Formula, Symmetry, Case, Functional, Remark, Ionisation energy [eV]
FePdSi₂, "P2₁, No. 4", "(001) facet, thickness t = 4.7 Å", r²SCAN, doubtful, 4.86